Calculated properties

bare W(110), reaction [C5H14NSi]* + Mo(NMe2)4 → NMe2* + [C5H14NSi]Mo(NMe2)3* (Mo(NMe2)4 = tetrakis(dimethylamido)molybdenum) at a full inhibitor layer of (dimethylamino)trimethylsilane (bound by SiMe3(NMe2) → SiC5H14N* + ½ H2; 2.0 per nm²), 1.48 nm² cell by r²SCAN+rVV10 → shorter of the two Mo-N distances involved in the reaction at the transition state 2.55 Å, longer active Mo-N distance in the transition state 3.63 Å, d(N–W) of the reacting pair at the TS 2.30 Å
amorphous Si3N4 with 4.3 NH2 and 4.3 NH per 100 Å² of surface, reaction N-H* + MoCl5 → N-MoCl4* + HCl at a full inhibitor layer of butylamine (bound by BuNH2 → C4H11N*; 1.7 per nm²), less one molecule per cell,, in-plane cell area 1.16 nm² by r²SCAN+rVV10 (remark: an unconfirmed saddle; one patch of a glass that a learned potential made; the slab has a lower form) → d(Mo–N) of the reacting pair at the TS 2.10 Å, shorter of the two N-H distances involved in the reaction at the transition state 1.32 Å, longer active N-H distance in the transition state 1.33 Å, d(Mo–Cl) of the reacting pair at the TS 2.36 Å, d(H–Cl) of the reacting pair at the TS 2.70 Å
clean TiN(100) surface, reaction [C6H6N]* + MoCl5 → Cl* + [C6H6N]MoCl4 at a full inhibitor layer of aniline (bound by aniline → C6H6N* + ½ H2; 4.5 per nm²), in-plane cell area 1.78 nm² by r²SCAN+rVV10 (remark: other bonds change too) → d(Mo–N) of the reacting pair at the TS 2.58 Å, d(Cl–Ti) of the reacting pair at the TS 2.37 Å, d(Mo–Cl) of the reacting pair at the TS 2.49 Å
OH-terminated amorphous TiO2 (4.1 OH nm⁻²), reaction [C6H6N]* + MoO2Cl2 → Cl* + [C6H6N]MoO2Cl at a full inhibitor layer of aniline (bound by aniline + OH* → C6H6N* + H2O; 2.7 per nm²), in-plane cell area 1.46 nm² by r²SCAN+rVV10 (remark: an unconfirmed saddle; one patch of a glass that a learned potential made) → d(Mo–N) of the reacting pair at the TS 3.62 Å, d(Cl–Ti) of the reacting pair at the TS 3.12 Å, d(Mo–Cl) of the reacting pair at the TS 2.37 Å, d(N–Ti) of the reacting pair at the TS 1.93 Å
clean Mo(110) surface, reaction Mo(NtBu)2(NMe2)2 → Mo(NtBu)(NMe2)2* + NtBu* (Mo(NtBu)2(NMe2)2 = bis(tert-butylimido)bis(dimethylamido)molybdenum) at a full inhibitor layer of bis(dimethylamino)dimethylsilane (bound by SiMe2(NMe2)2 → SiC6H17N2* + ½ H2; 2.0 per nm²), less one molecule per cell,, in-plane cell area 1.54 nm² by r²SCAN+rVV10 (remark: an unconfirmed saddle; the inhibitors move aside, over an unknown barrier) → shorter of the two Mo-N distances involved in the reaction at the transition state 2.23 Å, longer active Mo-N distance in the transition state 2.61 Å, d(Mo–Mo) of the reacting atoms at the TS 2.66 Å